First-principles data

* reaction Mo(PhEt)2(g) + 11 CH3OH(g) → Mo(s) + 11 CO(g) + 16 CH4(g), PhEt: ethylbenzene: ωB97M(2) with measured sublimation enthalpies (remark: the same calculation in ωB97M-V missed its lab check) ΔH(298 K) of reaction -3.93 eV
* conversion of RhCl(CO)₂(g) + 1/3 Al(CH₃)₃(g) to Rh(s) + 1/3 AlCl₃(g) + 1/2 C₂H₆(g) + 2 CO(g): CCSD(T) with measured sublimation enthalpies ΔH(298 K) of reaction -1.73 eV
* reaction Ru(CH2CHCHCH2)(CO)3(g) + 4 (CH3)2NNH2(g) → Ru(s) + 4 CH3NCH2(g) + 4 HCN(g) + 3 CO(g) + 7 H2(g): CCSD(T) with measured sublimation enthalpies ΔH(298 K) of reaction 5.96 eV